First-principles data

Crystal; Case; Method; Remark; Result
O vacancy with 2 added F atoms near the amorphous HfO2/amorphous Al2O3 interface; 0.1 Å from interface 1 on the amorphous Al2O3 side; HSE06; "one site in one model; its depth differs with its charge"; net spin moment (charge state 0) 0.00 μB
O vacancy plus added NH near the interface between amorphous SiO2 and the amorphous InGaZnO4 beneath it; 6.4 Å from interface 1 on the amorphous InGaZnO4 side; HSE06; "one site in one model; the passivant doesn't stay bonded at the defect"; "net spin moment (charge state +5) 1 μB; largest Hirshfeld spin of one atom, on N (charge state +5) 0.53 μB"
vacant Ge site near the interface between a SiO2 layer and the underlying Si0.75Ge0.25(110) held at the in-plane lattice constant of Si; 4.8 Å deep in Si0.75Ge0.25 from interface 1, site coordinated by 1 Ge and 3 Si; HSE06; "one site in one model; the carrier is trapped on other atoms nearby"; "net spin moment (charge state -1) 1 μB; shortest distance across the vacancy, Si-Si (charge state -1) 2.44 Å; largest Hirshfeld spin of one atom, on Ge (charge state -1) 0.39 μB"
V_O near the SiO2/4H-SiC(1-100) interface; within a-SiO2, 2.0 Å beyond interface 1, first shell of 2 Si; HSE06; one site in one model; "net spin moment (charge state +2) 0.00 μB; shortest distance across the vacancy, Si-Si (charge state +2) 4.12 Å"
Si dangling bond (backed by one Ge, one O and one Si) with added NH2 near the interface of HfO2/SiO2 on Si0.5Ge0.5(001) strained to Si; depth 0.6 Å in Si0.5Ge0.5 from interface 1, upper Si0.5Ge0.5(001)/SiO2 interface; HSE06; one site in one model; net spin moment (charge state 0) 0.00 μB
oxygen vacancy near the interface of silicon (001) with Al2O3; lower Si(001) face, interface 2 with a-Al2O3, site 2.3 Å into the Al2O3, bonded to 3 Al; HSE06; one site in one model; "net spin moment (charge state +1) 1 μB; shortest distance across the vacancy, Al-Al (charge state +1) 3.28 Å; largest Hirshfeld spin of one atom, on Al (charge state +1) 0.53 μB"
interstitial hydrogen close to the interface of Al2O3 with the (0001) face of 4H-SiC; 3.8 Å deep in amorphous Al2O3, counted from interface 2 (C face (000-1) of 4H-SiC), coordinated by 2 O at charge +1, by 1 O at charge -1; HSE06; "one site in one model; involves a charge that breaks a bond of the interface's own; the H stays a proton, with its electrons on the stack's own atoms"; "net spin moment (charge state -1) 0.00 μB; length of the H atom's shortest bond, to O (charge state -1) 0.988 Å; intrinsic atomic orbital (IAO) charge of the H atom (charge state -1) 0.38 e"
interstitial C near the interface of amorphous Al2O3 on amorphous InGa3Zn2O8; 0.8 Å into the amorphous InGa3Zn2O8 from interface 2, bonded to 1 Ga + 2 O at charge +2, bonded to 1 Ga + 1 In + 1 O at charge 0; HSE06; one site in one model; "net spin moment (charge state 0) 0.00 μB; length of the C atom's shortest bond, to O (charge state 0) 1.252 Å; intrinsic atomic orbital (IAO) charge of the C atom (charge state 0) -0.12 e"
one He atom on free-standing graphene with a 16-atom hole (four rings, fused as in pyrene) whose 10 rim atoms each carry one F; at the equilibrium physisorption geometry; HSE06-D3(BJ) on r2SCAN+rVV10 geometries; the spin state depends on the k-mesh; net spin moment 0.94 μB
(Ge2O)≡Sb in place of (Ge2O)≡Ge• near the HfO2/Ge(001) interface; 0.3 Å deep in Ge, interface 2, bottom Ge(001)/HfO2 interface; HSE06; one site in one model; "net spin moment (charge state -1) 1 μB; length of the Sb atom's shortest bond, to Ge (charge state -1) 2.627 Å; intrinsic atomic orbital (IAO) charge of the Sb atom (charge state -1) 0.36 e; largest Hirshfeld spin of one atom, on Sb (charge state -1) 0.67 μB"
Ga vacancy (V_Ga) near the heterojunction of pseudomorphic Al0.25Ga0.75N with GaN(0001); 1.0 Å deep in Al0.25Ga0.75N, from interface 2 (N-polar (000-1) GaN against Al0.25Ga0.75N), 4-fold N coordinated; HSE06; one site in one model; "net spin moment (charge state -2) 1 μB; shortest distance across the vacancy, N-N (charge state -2) 3.47 Å; largest Hirshfeld spin of one atom, on N (charge state -2) 0.74 μB"
added Y atom in a-Si2N2O; charge state q = +1, arithmetic mean over cells; r2SCAN; "a learned potential made the glass; the guest binds to a flaw of the glass in some cells"; "net spin moment (at the start of migration) 0.0 μB; distance from Y to its nearest atom (at the start of migration) 2.07 Å; strain energy of the glass (at the start of migration) 6.70 eV"
V_O + H near the interface of a-La2O3 on a-SiO2; 0.3 Å from interface 1 on the amorphous SiO2 side; HSE06; one site in one model; "net spin moment (charge state +1) 0.00 μB; length of the H atom's shortest bond, to Si (charge state +1) 1.502 Å; intrinsic atomic orbital (IAO) charge of the H atom (charge state +1) -0.25 e"
one H atom on free-standing graphene with a divacancy whose 4 rim atoms are replaced by N; where it lands; HSE06-D3(BJ) on r2SCAN+rVV10 geometries; -; net spin moment 1 μB
an N dangling bond (backed by two Si) with Se in place of the N near the interface of SiO2 on Si3N4; 4.4 Å into the amorphous Si3N4 from interface 1; HSE06; one site in one model; "net spin moment (charge state +1) 1 μB; length of the Se atom's shortest bond, to Si (charge state +1) 2.247 Å; intrinsic atomic orbital (IAO) charge of the Se atom (charge state +1) -0.21 e; largest Hirshfeld spin of one atom, on Se (charge state +1) 0.69 μB"
V_Mo in the near-interface region of amorphous HfO2 on a MoS2 monolayer; 3.1 Å from interface 2 on the monolayer MoS2 side, 6-fold S-coordinated site; HSE06+D3(BJ); "one site in one model; a broken-symmetry spin state"; "net spin moment (charge state +4) 0.00 μB; shortest distance across the vacancy, S-S (charge state +4) 2.07 Å; largest Hirshfeld spin of one atom, on S (charge state +4) -0.51 μB"
near-interface V_O plus F for Al2O3 on As-terminated In0.5Ga0.5As(001); interface 1 (upper In0.5Ga0.5As(001), As-terminated, against Al2O3) + 5.2 Å into a-Al2O3; HSE06; one site in one model; "net spin moment (charge state +1) 0.00 μB; length of the F atom's shortest bond, to Al (charge state +1) 1.804 Å; intrinsic atomic orbital (IAO) charge of the F atom (charge state +1) -0.51 e"
N dangling bond (backed by two Si) with O in place of the N near the interface of Si3N4 on the polar faces of Al0.25Ga0.75N; a-Si3N4/Al0.25Ga0.75N(000-1) N-face, interface 2, 1.8 Å into the a-Si3N4; HSE06; one site in one model; "net spin moment (charge state -1) 1 μB; length of the O atom's shortest bond, to Si (charge state -1) 1.542 Å; intrinsic atomic orbital (IAO) charge of the O atom (charge state -1) -0.96 e; largest Hirshfeld spin of one atom, on Si (charge state -1) 0.46 μB"
an O vacancy with added N near the interface of monoclinic HfO2(001) on amorphous SiO2; 0.8 Å into the monoclinic HfO2 from interface 2; HSE06; one site in one model; "net spin moment (charge state +3) 2 μB; length of the N atom's shortest bond, to O (charge state +3) 1.229 Å; intrinsic atomic orbital (IAO) charge of the N atom (charge state +3) -0.08 e; largest Hirshfeld spin of one atom, on N (charge state +3) 1.13 μB"
O vacancy with 2 added H atoms near the amorphous ZrO2/amorphous SiO2 interface; 0.3 Å from interface 1 on the amorphous ZrO2 side; HSE06; one site in one model; "net spin moment (charge state -1) 1 μB; largest Hirshfeld spin of one atom, on Zr (charge state -1) 0.35 μB"
interstitial O near the interface of orthorhombic Hf0.5Zr0.5O2(100) on amorphous SiO2; 0.4 Å into the orthorhombic Hf0.5Zr0.5O2 from interface 1, bonded to 1 Hf + 2 O at charge +2, bonded to 1 Hf + 1 Si + 1 Zr at charge -2; HSE06; "one site in one model; the defect moves or rebonds away from this site"; "net spin moment (charge state -2) 0.00 μB; length of the O atom's shortest bond, to Si (charge state -2) 1.631 Å; intrinsic atomic orbital (IAO) charge of the O atom (charge state -2) -0.83 e"
an Al vacancy near the interface of SiO2 on the polar faces of Al0.25Ga0.75N; 3.1 Å into the Al0.25Ga0.75N from interface 1, the metal face, (0001), of Al0.25Ga0.75N against SiO2, at a site bonded to 4 N; HSE06; "one site in one model; the defect moves or rebonds away from this site"; "net spin moment (charge state +2) 1 μB; shortest distance across the vacancy, N-N (charge state +2) 1.21 Å; largest Hirshfeld spin of one atom, on N (charge state +2) 0.57 μB"
Si vacancy near the interface in a Hf0.5Zr0.5O2/SiO2/Si(001) stack; interface 1: upper (001) face of Si next to SiO2, distance into Si: 7.2 Å, site coordination: 4 Si; HSE06; one site in one model; "net spin moment (charge state 0) 0.00 μB; shortest distance across the vacancy, Si-Si (charge state 0) 2.97 Å"
an O vacancy near the interface of amorphous ZrO2 on amorphous Al2O3; 5.2 Å into the amorphous Al2O3 from interface 1, at a site bonded to 3 Al; HSE06; one site in one model; "net spin moment (charge state 0) 0.00 μB; shortest distance across the vacancy, Al-Al (charge state 0) 2.86 Å"